Simulation summary

compound  system  functional  remark  activation barrier (from the adsorbed state) [eV]  transition-state energy (relative to the separated reactants) [eV]  reverse barrier [eV]  overall barrier (largest rise from any state to a later one) [eV]
Si(100)-(2×1), with one H on each dimer atom  etch step (*Si)2(*SiH)SiH + Br2(g) → (*Si)2SiHBr + *SiHBr (Br2 breaking the Si-Si dimer bond), 1.18 nm² cell  HSE06-D3(BJ)//r2SCAN+rVV10  r2SCAN+rVV10 missed its lab check on barriers; a lower path may exist  0.55  0.12  2.87  0.55
α-quartz SiO2(0001) with 9.7 geminal silanols per nm²  etch step (*O)2SiF(OH) + HCl(g) → (*O)SiClF(OH) + *OH (HCl breaking the Si-O back bond), 1.44 nm² cell  ωB97M-V//r2SCAN+rVV10  r2SCAN+rVV10 missed its lab check on barriers; a higher saddle may lie on the way; the saddle covers only part of the step  1.68  1.46  0.68  1.68